Simulation summary

crystal & case & theory & remark & result \\
\hline
the gas-phase reaction CH2CCHCCH → CHCCHCCH + H & - & ωB97M-V//PBE0-D3(BJ) & not checked against measurements & reaction enthalpy at 298 K 359.2 kJ mol⁻¹ \\
the gas-phase abstraction WCl5 + SiH3 → WCl4 + SiH3Cl & - & ωB97M-V//ωB97X-D3(BJ) & this method missed its lab check on transition metals' reaction enthalpies; strong spin-orbit coupling is left out & enthalpy of reaction at 298 K -215.5 kJ mol⁻¹; Gibbs free energy of reaction at 100 °C and 1 bar -217.9 kJ mol⁻¹; Gibbs free energy of reaction at 200 °C and 1 bar -218.0 kJ mol⁻¹; Gibbs free energy of reaction at 300 °C and 1 bar -217.9 kJ mol⁻¹; Gibbs free energy of reaction at 400 °C and 1 bar -217.6 kJ mol⁻¹ \\
the gas-phase silylation SiCl(CH3)3 + Si2H6 → CH3SiCl(CH3)SiH3 + SiH3CH3 & - & CCSD(T)//ωB97X-D3(BJ) & not checked against measurements & enthalpy of reaction at 298 K 15.4 kJ mol⁻¹ \\
gas-phase reaction HF + cyclo[OSiH2OSiH2OSiH2OSiH2] → HOSiH2OSiH2OSiH2OSiH2F & second reactant: a molecular model of a siloxane ring of four Si; surface modeled: silica & ωB97M-V//ωB97X-D3(BJ) & not checked against measurements & enthalpy of reaction at 298 K -41.1 kJ mol⁻¹; Gibbs free energy of reaction at 100 °C and 1 bar 0.4 kJ mol⁻¹; Gibbs free energy of reaction at 200 °C and 1 bar 12.2 kJ mol⁻¹; Gibbs free energy of reaction at 300 °C and 1 bar 23.9 kJ mol⁻¹; Gibbs free energy of reaction at 400 °C and 1 bar 35.7 kJ mol⁻¹ \\
gas-phase reaction CH2CHCCH → CHCHCCH + H & - & ωB97M(2)//PBE0-D3(BJ) & not checked against measurements & reaction enthalpy at 298 K 475.7 kJ mol⁻¹ \\
the gas-phase ligand exchange TiF4 + Al(CH3)2Cl → TiClF3 + Al(CH3)2F & - & PBE0-D3(BJ)//ωB97X-D3(BJ) & not checked against measurements & enthalpy of reaction at 298 K 6.4 kJ mol⁻¹ \\
TaBr$_{5}$ + Zn(C$_{2}$H$_{5}$)$_{2}$ → Ta(C$_{2}$H$_{5}$)Br$_{4}$ + Zn(C$_{2}$H$_{5}$)Br (gas-phase ligand exchange) & - & r²SCAN-D4//ωB97X-D3(BJ) & not checked against measurements & enthalpy of reaction at 298 K -52.4 kJ mol⁻¹ \\
the gas-phase reaction AsH2(NMe2) → AsH + HNMe2 & - & ωB97M(2)//PBE0-D3(BJ) & not checked against measurements & reaction enthalpy at 298 K 132.8 kJ mol⁻¹ \\
gas-phase reaction AlH2(CH3) → AlH(CH3) + H & - & ωB97M-V//PBE0-D3(BJ) & not checked against measurements & reaction enthalpy at 298 K 361.4 kJ mol⁻¹ \\
gas-phase reaction AlEt2Cl + NH3 → AlEt2(NH2) + HCl & - & CCSD(T)//PBE0-D3(BJ) & not checked against measurements & reaction enthalpy at 298 K 71.2 kJ mol⁻¹ \\
the gas-phase ligand exchange WO2Cl2 + Al(CH3)3 → WO2(CH3)Cl + Al(CH3)2Cl & - & ωB97M-V//ωB97X-D3(BJ) & not checked against measurements & enthalpy of reaction at 298 K -57.6 kJ mol⁻¹; Gibbs free energy of reaction at 100 °C and 1 bar -61.8 kJ mol⁻¹; Gibbs free energy of reaction at 200 °C and 1 bar -63.3 kJ mol⁻¹; Gibbs free energy of reaction at 300 °C and 1 bar -64.9 kJ mol⁻¹; Gibbs free energy of reaction at 400 °C and 1 bar -66.5 kJ mol⁻¹ \\
the gas-phase reaction AlH(CH3)F → Al(CH3)F + H & - & r²SCAN-D4//PBE0-D3(BJ) & not checked against measurements & reaction enthalpy at 298 K 337.9 kJ mol⁻¹ \\
gas-phase reaction SiCl2(CH3)2 → SiClCH3 + CH3Cl & - & rev-vdW-DF2//PBE0-D3(BJ) & not checked against measurements & reaction enthalpy at 298 K 342.5 kJ mol⁻¹ \\
gas-phase reaction CH3CHCCCH2 → CH2CCCH + CH3 & - & ωB97M-V//PBE0-D3(BJ) & not checked against measurements & reaction enthalpy at 298 K 352.4 kJ mol⁻¹ \\
the gas-phase reaction Zn(tBu)2 → ZnH(tBu) + Me2C=CH2 & - & ωB97M-V//PBE0-D3(BJ) & not checked against measurements & reaction enthalpy at 298 K 67.7 kJ mol⁻¹; Gibbs free energy change of the reaction at 298 K and 1 bar 18 kJ mol⁻¹; Gibbs free energy change of the reaction at 500 K and 1 bar -18 kJ mol⁻¹; Gibbs free energy change of the reaction at 700 K and 1 bar -54 kJ mol⁻¹ \\
the gas-phase reaction CH3CH(OH)CH2NCH2 → CH3C(CH2)OH + CH2NH & - & RPBE//PBE0-D3(BJ) & not checked against measurements & reaction enthalpy at 298 K 30.6 kJ mol⁻¹ \\
gas-phase reaction Ag(OMe) → AgH + HCHO & - & CCSD(T)//PBE0-D3(BJ) & not checked against measurements & reaction enthalpy at 298 K 35.8 kJ mol⁻¹ \\
the gas-phase reaction InEt2(hmds) + HF → InEt2F + SiMe3(NHSiMe3) & hmds: bis(trimethylsilyl)amido & PBE0-D3(BJ) & not checked against measurements & reaction enthalpy at 298 K -43.2 kJ mol⁻¹; entropy of reaction at 298 K and 1 bar 57 J/(mol K) \\
gas-phase reaction CH3CH2SH + Si(OH)3(Si(OH)3) → SiH(OH)3 + Si(OH)3(SCH2CH3) & second reactant: a molecular model of an oxygen vacancy, which is an Si-Si bond; surface modeled: silica & CCSD(T)//ωB97X-D3(BJ) & not checked against measurements & enthalpy of reaction at 298 K -82.6 kJ mol⁻¹ \\
the gas-phase reaction SiCl2 → SiCl + Cl & - & RPBE//PBE0-D3(BJ) & - & reaction enthalpy at 298 K 412.0 kJ mol⁻¹ \\
gas-phase reaction MoOBr2 → MoOBr + Br & - & RPBE//PBE0-D3(BJ) & not checked against measurements & reaction enthalpy at 298 K 353.7 kJ mol⁻¹ \\
gas-phase reaction InMe2(NEt2) → InMe2(NHEt) + C2H4 & - & ωB97M(2)//PBE0-D3(BJ) & not checked against measurements & reaction enthalpy at 298 K 76.6 kJ mol⁻¹ \\
gas-phase ligand exchange Ru(C2H5)Cp(CO)2 + SiH3N(CH3)2 → Ru(N(CH3)2)Cp(CO)2 + SiH3CH2CH3 & - & PBE0-D3(BJ)//ωB97X-D3(BJ) & not checked against measurements & enthalpy of reaction at 298 K 68.5 kJ mol⁻¹ \\
gas-phase reaction Al(N(CH3)2)2(dmap) → Al(CH3NCH2CH(CH3)O)(N(CH3)2)2 + CH3 & dmap: 1-dimethylamino-2-propoxide & ωB97M(2)//PBE0-D3(BJ) & not checked against measurements & reaction enthalpy at 298 K 332.0 kJ mol⁻¹ \\
gas-phase reaction TaCl5 + H2O → TaCl4(OH) + HCl & - & PBE0-D3(BJ) & not checked against measurements & reaction enthalpy at 298 K -2.1 kJ mol⁻¹; entropy of reaction at 298 K and 1 bar 10 J/(mol K) \\
SiHCl$_{3}$ + AlI$_{3}$ → SiCl$_{3}$I + AlHI$_{2}$ (gas-phase ligand exchange) & - & ωB97M-V//ωB97X-D3(BJ) & not checked against measurements & enthalpy of reaction at 298 K 69.3 kJ mol⁻¹; Gibbs free energy of reaction at 100 °C and 1 bar 66.0 kJ mol⁻¹; Gibbs free energy of reaction at 200 °C and 1 bar 64.7 kJ mol⁻¹; Gibbs free energy of reaction at 300 °C and 1 bar 63.3 kJ mol⁻¹; Gibbs free energy of reaction at 400 °C and 1 bar 61.8 kJ mol⁻¹ \\
the gas-phase reaction AlH2(EtCp) → AlH + cyclo[C(CH2CH3)CHCH2CHCH] & - & ωB97M-V//PBE0-D3(BJ) & this method missed its lab check & reaction enthalpy at 298 K 201.1 kJ mol⁻¹ \\
gas-phase reaction PH2(NiPr2) → PH2(NHiPr) + propene & - & r²SCAN-D4//PBE0-D3(BJ) & not checked against measurements & reaction enthalpy at 298 K 62.8 kJ mol⁻¹ \\
gas-phase reaction cyclo[C(CH2CH3)CH2CH2CH2CH2CH] → cyclo[C(CH2CH3)CH2CH2CH2CHCH] + H & - & PBE0-D3(BJ) & not checked against measurements & reaction enthalpy at 298 K 329.0 kJ mol⁻¹; entropy of reaction at 298 K and 1 bar 122 J/(mol K) \\
gas-phase reaction Al(CH3CH(CH3)O)Cl2 → Al(CH3)Cl2 + CH3CHO & - & r²SCAN+rVV10//PBE0-D3(BJ) & not checked against measurements & reaction enthalpy at 298 K 162.6 kJ mol⁻¹ \\
gas-phase reaction CH3CH(CH3)NCHCHNC(CH2)CH3 → CH3CHNCHCHNC(CH2)CH3 + CH3 & - & RPBE//PBE0-D3(BJ) & - & reaction enthalpy at 298 K 239.4 kJ mol⁻¹ \\
gas-phase reaction Co(acac)3 + HF → CoF(acac)2 + Hacac & acac: acetylacetonato & PBE0-D3(BJ) & not checked against measurements; the functionals disagree widely; a ground state's spin is unsure & reaction enthalpy at 298 K 59.4 kJ mol⁻¹; entropy of reaction at 298 K and 1 bar 117 J/(mol K) \\